DFT results

clean W(110), surface W atom (bonded to 10 W, and to O of the adsorbate; level with the adsorbate-free surface's top heavy atom; one of 3 alike) beside intact adsorbed HCOOH, θ = 0.88 nm⁻² / PBEsol ΔSCF on r2SCAN+rVV10 geometries (remark: its lab check passed, but had no case like this) / W 4f7/2 binding energy (referenced to the Fermi level, calibrated to one measured line) 31.38 eV / W 4f7/2 binding energy shift relative to the substrate peak -0.01 eV